DFT results

Q: What does PET-OMat-S (machine-learned potential) give for A15 Zr3Au in Pm-3n (+1.5% biaxial strain in the (111) plane)?
A: The elastic strain energy is 4.909 meV/atom and the average in-plane normal stress (+ tensile, − compressive) is 2.472 GPa.

Task: estimate the vdW-DF result for stannite-type copper cadmium tin selenide (-2% uniaxial strain along [100]).
Answer: elastic strain energy 0.871 meV/atom and σ (uniaxial, tension positive) -0.503 GPa

Q: What does DFT (PBEsol) give for Ag2HgSnSe4 in Pmn21 (-1% uniaxial strain along [001])?
A: The elastic strain energy is 0.509 meV/atom and the σ (uniaxial, tension positive) is -0.582 GPa.

Task: estimate the SevenNet-l3i5 (machine-learned potential) result for Ni3P2 in P-4m2 (+1% uniaxial strain along [100]).
Answer: elastic strain energy 0.294 meV/atom and σ (uniaxial, tension positive) 0.782 GPa

Q: What does EAM (force field) give for Cu2Al5 in I4/mmm (-2.25% biaxial strain in the (100) plane, other dimensions held)?
A: The elastic strain energy is 13.72 meV/atom and the average in-plane normal stress (+ tensile, − compressive) is -7.062 GPa.

Task: estimate the PET-MAD-S 1.6 (machine-learned potential) result for MgTiF6 (magnesium fluorotitanate) in P-31c (-1.5% uniaxial strain along [0001]).
Answer: elastic strain energy 0.852 meV/atom and σ (uniaxial, tension positive) -1.489 GPa

Task: estimate the r²SCAN+SOC result for Pb3Sn3S4Se2 in P3m1 (-1% uniaxial strain along [11-20]) (remark: doubtful: the cells may differ in a second way, such as a distortion that only some of them made, so their differences needn't come from the stated change).
Answer: elastic strain energy -0.182 meV/atom

Q: What does DFT (PBEsol) give for HgSe (mercuric selenide) in P3_221 (+1.6% uniaxial strain along [1-100])?
A: The elastic strain energy is 0.577 meV/atom and the σ (uniaxial, tension positive) is 0.467 GPa.

Q: What does SevenNet-0+D3(BJ) (machine-learned potential) give for ilmenite-type zinc metagermanate in R-3 (+0.75% shear strain between [0001] and [1-100])?
A: The elastic strain energy is 0.035 meV/atom and the shearing stress is 0.146 GPa.

Q: What does SevenNet-0 (machine-learned potential) give for Y3Tl in Pm-3m (+1.5% biaxial strain in the (111) plane, other dimensions held)?
A: The elastic strain energy is 3.607 meV/atom and the average in-plane normal stress (+ tensile, − compressive) is 1.258 GPa.

Q: What does WC give for InAl2 in P-3m1 (-2% biaxial strain in the (0001) plane) (remark: doubtful)?
A: The elastic strain energy is 6.082 meV/atom.

Task: estimate the DFT (r2SCAN) result for Sn5SSe3Te in I4mm (-2% uniaxial strain along [001]).
Answer: elastic strain energy 2.939 meV/atom and σ (uniaxial, tension positive) -1.725 GPa

Task: estimate the rVV10 result for C6H8N10O10 in P-1 (+1.6% biaxial strain in the (010) plane).
Answer: elastic strain energy 0.576 meV/atom and average in-plane normal stress (+ tensile, − compressive) 0.609 GPa

Q: What does DFT (PBEsol) give for CSi4 in Imm2 (+3% biaxial strain in the (001) plane)?
A: The elastic strain energy is 17.05 meV/atom and the average in-plane normal stress (+ tensile, − compressive) is 5.834 GPa.

Q: What does r²SCAN+D3(BJ) give for demicheleite-(Br) (BiSBr) in Pnma (+2.4% biaxial strain in the (010) plane)?
A: The elastic strain energy is 3.414 meV/atom and the average in-plane normal stress (+ tensile, − compressive) is 0.837 GPa.

Task: estimate the DFT (r2SCAN) result for tetragonal CaTiO3 in I4/mcm (+2.4% uniaxial strain along [100]).
Answer: elastic strain energy 4.743 meV/atom and σ (uniaxial, tension positive) 5.874 GPa

Q: What does GFN1-xTB (tight binding) give for Bi3SbSeTe5 in Pm (+0.5% biaxial strain in the (001) plane)?
A: The elastic strain energy is 0.276 meV/atom and the average in-plane normal stress (+ tensile, − compressive) is 0.304 GPa.

Q: What does SOGGA11 give for Pb8S5SeTe2 in P2/m (+4.5% uniaxial strain along [001], other dimensions held)?
A: The elastic strain energy is 11.14 meV/atom and the σ (uniaxial, tension positive) is 3.045 GPa.

Q: What does rVV10 give for Sc2SeTe2 in R-3m (+2.4% biaxial strain in the (0001) plane)?
A: The elastic strain energy is 8.812 meV/atom and the average in-plane normal stress (+ tensile, − compressive) is 2.027 GPa.

Task: estimate the DFT (r2SCAN) result for Cu2ZnSnSSe3 in P1 (-1% uniaxial strain along [001]).
Answer: elastic strain energy 0.546 meV/atom and σ (uniaxial, tension positive) -0.762 GPa

Task: estimate the GFN1-xTB (tight binding) result for Pb6STe5 in C2/m (-1% biaxial strain in the (010) plane).
Answer: elastic strain energy 3.086 meV/atom and average in-plane normal stress (+ tensile, − compressive) -1.721 GPa

Task: estimate the DFT (r2SCAN) result for Sr2CuO2I in R-3m (-2.4% biaxial strain in the (0001) plane, other dimensions held).
Answer: elastic strain energy 11.92 meV/atom and average in-plane normal stress (+ tensile, − compressive) -3.299 GPa

Q: What does PET-OMat-S (machine-learned potential) give for ZrIr2Si in Cmcm (-2.25% biaxial strain in the (010) plane, other dimensions held)?
A: The elastic strain energy is 29.13 meV/atom and the average in-plane normal stress (+ tensile, − compressive) is -13.98 GPa.

Task: estimate the CHGNet 0.3.0 (machine-learned potential) result for hexagonal lanthanum oxysulphide (-3% uniaxial strain along [1-100]).
Answer: elastic strain energy 3.499 meV/atom and σ (uniaxial, tension positive) -1.872 GPa

Task: estimate the rev-vdW-DF2 result for Pb4Bi4Se5Te5 in Pm (+2.4% biaxial strain in the (001) plane, other dimensions held).
Answer: elastic strain energy 9.612 meV/atom and average in-plane normal stress (+ tensile, − compressive) 2.030 GPa

Q: What does DFT (r2SCAN) give for Mg3HgZn4Se8 in P3m1 (-2% biaxial strain in the (0001) plane)?
A: The elastic strain energy is 6.760 meV/atom and the average in-plane normal stress (+ tensile, − compressive) is -2.191 GPa.

Task: estimate the DFT (r2SCAN) result for NaLaTi2O6 in P4/mmm (-1% biaxial strain in the (100) plane).
Answer: elastic strain energy 3.224 meV/atom and average in-plane normal stress (+ tensile, − compressive) -4.264 GPa

Task: estimate the DFT (LDA) result for AgCuCdSiTe4 in I-4 (-0.8% biaxial strain in the (001) plane).
Answer: elastic strain energy 0.679 meV/atom and average in-plane normal stress (+ tensile, − compressive) -0.471 GPa

Task: estimate the r²SCAN+D3(BJ) result for ZrTe5 (zirconium pentatelluride) in Cmcm (-3% biaxial strain in the (001) plane, other dimensions held).
Answer: elastic strain energy 13.05 meV/atom and average in-plane normal stress (+ tensile, − compressive) -2.191 GPa

Q: What does DFT (PBEsol) give for stannite Cu2CdSiTe4 (-4.5% biaxial strain in the (100) plane)?
A: The elastic strain energy is 24.45 meV/atom and the average in-plane normal stress (+ tensile, − compressive) is -3.230 GPa.

Q: What does PET-OMAD-S (machine-learned potential) give for Ti2Co3Ir in R-3m (+1.12% shear strain between [11-20] and [0001])?
A: The elastic strain energy is 0.600 meV/atom and the shearing stress is 1.342 GPa.

Task: estimate the r²SCAN+SOC result for La2Au4Zn2AlGa in C222 (+5.4% shear strain between [100] and [010]).
Answer: elastic strain energy 6.667 meV/atom and shearing stress 1.886 GPa